Simulation summary

| Formula | Space group | System | Theory | Remark | Result |
|---|---|---|---|---|---|
| amorphous La2O3 with one added In atom | - | mean over cells' lowest sites | r²SCAN | not checked against measurements; a learned potential made the glass; charge or spin leaves the guest in some cells | ε(+1/0) − Ev 2.98 eV |
| Ru | P63/mmc | free-standing 1.17 nm thick (10-10) film, 10 atomic layers, both faces Ru-terminated and cut 0.78 Å above the next layer, with 8.7 Cl atoms/nm² adsorbed in an ordered layer on the top face | r²SCAN | this method missed its lab check on elements' work functions; magnetic here, unlike the bulk, perhaps spuriously | (Φ_top + Φ_bottom)/2 4.99 eV |
| 4H-SiC | P63mc | vanadium incorporated on the Si sublattice paired with a H interstitial, 4H polytype, charge 0, spin 1, on the quasi-cubic site of Si, about Cs symmetry, nucleus: Si with 4 C at 1.84 to 1.93 Å, 2.73 Å from the atom with the most spin, mean of 2 alike | r²SCAN on HSE06 geometries | - | Voronoi spin population of the atom 0.017 electrons |
| the gas-phase dissociative ionization e⁻ + Zr(OMe)3(OSiMe3) → Zr(OMe)3⁺ + OSiMe3 + 2 e⁻ | - | - | PBE0-D3(BJ)//ωB97X-D3(BJ) | not checked against measurements | thermochemical onset at 0 K 11.38 eV |
| gallium zinc oxide (amorphous, 1 Ga per 5 Zn) | - | O atom (bonded to 1 Ga and 2 Zn; to 1 Ga and 3 Zn without the defect; 3.06 Å from the defect) at an O vacancy with one H 2.8 Å away (charge -1; as H on metal; the missing O was bonded to 1 Ga and 2 Zn; the metals nearest to the vacant site are Zn at 1.5 Å, Ga at 1.6 Å, Zn at 1.9 Å, Zn at 3.2 Å and Zn at 3.5 Å) | LAK on r²SCAN geometries | such values missed their lab check; a learned potential made the glass; metals trap two of the electrons, and in HSE06 such forms are almost never as stable as charge +1 | ¹⁷O NMR quadrupolar coupling parameter C_Q 4.82 MHz |
| bixbyite In2O3 | Ia-3 | N incorporated on the O sublattice paired with Zn incorporated on the In sublattice, charge +1, spin 1/2, on the In site with 6 O at a mean 2.19 Å, about C1 symmetry, nucleus: In with 5 O at 2.12 to 2.24 Å and 1 N at 2.29 Å, 2.29 Å from the atom with the most spin | r²SCAN on HSE06 geometries | the sign means little, as η is near 1 | ¹¹⁵In nuclear quadrupole coupling constant -105 MHz |
| surface formed by adsorbing HBr on bare MgO(100) at an areal density of 11.4 nm⁻² | - | removal of one surface atom as MgBr2(g), 1.41 nm² cell | RPBE//r²SCAN+rVV10 | not checked against measurements; a rebuilt layer, which a real surface needn't reach; an upper bound | E_removal (easiest site found, any ligands from the surface) 0.73 eV |
| pristine rutile GeO2(110) | - | etch step *Ge + *OH + HCl(g) → *Ge-Cl + H2O(g) (HCl turning OH into H2O; once the site has reacted with 1 HCl), 1.07 nm² cell | HSE06-D3(BJ)//r²SCAN+rVV10 | not checked against measurements; a better way to the gas may need less; sensitive to the slab's thickness | overall barrier height (greatest energy of any state above any preceding one, desorption steps included) 2.07 eV |
| GaAs | - | Zn interstitial, charge +1, 1 unpaired electron, no free-carrier scattering, 1e20 defects/cm³ | HSE06 (partly with r²SCAN force constants) + T-matrix and Boltzmann transport | the same calculation in r2SCAN missed its lab check on dopants that give free carriers; the defect's scattering is probably a little low; leaves out scattering by the defect's spin or reorientation; from a small supercell, whose images affect the defect strongly | phonon thermal conductivity at room temperature with mean free paths limited to 20 nm by boundary scattering 5.70 W m⁻¹ K⁻¹; phonon thermal conductivity at room temperature with mean free paths limited to 100 nm by boundary scattering 11.0 W m⁻¹ K⁻¹; phonon thermal conductivity at room temperature with mean free paths limited to 1000 nm by boundary scattering 18.8 W m⁻¹ K⁻¹ |
| amorphous In-Ga-Zn oxide (In:Ga:Zn = 2:3:1) | - | In atom (bonded to 6 O; to 5 O without the defect; 3.83 Å from the defect) at an O vacancy (charge +2; the missing O was bonded to 1 In and 2 Ga; nearest metals In at 2.0 Å, Ga at 2.3 Å, Ga at 2.5 Å, Ga at 3.5 Å and Ga at 3.7 Å) | r²SCAN | such values missed their lab check, which had only other elements; a learned potential made the glass; includes a lasting rearrangement of the glass | C_Q (e²qQ/h) of ¹¹⁵In -221 MHz; electric field gradient asymmetry parameter 0.75 |
| perovskite BaTiO3 with 1 Bi for Ba and 1 K for Ba in 8 formula units | - | lowest arrangement found, stress-free, space group Cm, pseudocubic axes a ≤ b ≤ c | PBEsol | the same calculation in PBEsol on the r2SCAN+rVV10 structure missed its lab check; functionals give different space groups | aa component of the electronic dielectric tensor 6.28; b-axis optical permittivity 6.28; clamped-ion dielectric constant in the c direction 5.55 |
| unpassivated (10-10) face of wurtzite ZnO | - | ordered monolayer of the carboxylic acid C7H6O2 (R-COOH → RCOO* + H*, R = phenyl, H* on a surface anion) | BEEF-vdW on rev-vdW-DF2 geometries | not checked against measurements; a small difference, which magnifies errors | reaction energy per additional molecule as coverage goes from 2.39 to 2.98 nm⁻² (negative if favourable) -2.6 eV; reaction energy per additional molecule as coverage goes from 2.98 to 3.98 nm⁻² (negative if favourable) -1.4 eV |
| amorphous In-Ga-Zn oxide (In:Ga:Zn = 2:1:2) | - | O atom (neighbours Zn at 1.92 Å (which has 4 O), Zn at 1.95 Å (4 O), Zn at 1.96 Å (4 O), In at 2.13 Å (5 O)), defect-free, quenched sample 5, 1 eV broadening, energy scale calibrated to ZnO's measured peak | LAK with a full core hole on r²SCAN geometries | not checked against measurements; a learned potential made the glass | O K-edge XAS peak cross-section (1st of 4 peaks) 0.95 Mb; maximum cross-section σ_max of O K-edge absorption peak 2 of 4 0.75 Mb; O K-edge absorption cross section at the 3rd of 4 peaks 0.73 Mb; σ_abs at the 4th of 4 O K-edge maxima 0.53 Mb |
| Ni2Al3 | P-3m1 | free-standing (10-10) nanofilm (thickness 2.84 nm), 25 atomic layers, both faces Al-terminated, 300 K, current along [1-210] | RPBE on rescaled r²SCAN geometries | not checked against measurements | ballistic electrical conductance per unit transverse length 19.4 G₀/nm; G_ballistic/A 0.521 ×10¹⁵ S/m²; ballistic conductance per unit area relative to bulk 0.904; σ/σ_bulk (same constant τ) 0.776 |
| α-cristobalite SiO2(101) with 4.9 single silanols per nm² | - | reaction O-InMe2* + MeOH → O-InMe(OMe)* + CH4 (co-reactant's ligand exchange; following O-H* + InMe3 → O-InMe2* + CH4; the grafted In is bonded to one O and one OH of the surface), 1.63 nm² cell | transition-state theory on RPBE//r²SCAN+rVV10 | r2SCAN+rVV10 missed its lab check on barriers | log10 of the first-order rate constant in s⁻¹ for barrier crossing from the adsorbed state at 100 °C -2.8; log10 of the first-order rate constant in s⁻¹ for barrier crossing from the adsorbed state at 200 °C 0.4; log10 of the first-order rate constant in s⁻¹ for barrier crossing from the adsorbed state at 300 °C 2.4; log10 of the first-order rate constant in s⁻¹ for barrier crossing from the adsorbed state at 400 °C 3.9 |
| Ga dangling bond (backed by three As) after F addition, near the HfO2/GaAs(110) interface | - | 0.9 Å into the GaAs from interface 1, the upper (110) face of GaAs against HfO2 | HSE06 | one site in one model; shallow levels aren't counted; a lower structure may be missing; the passivant also bonds to other atoms | thermodynamically stable charge state for all Fermi levels in the GaAs gap 0.00 e |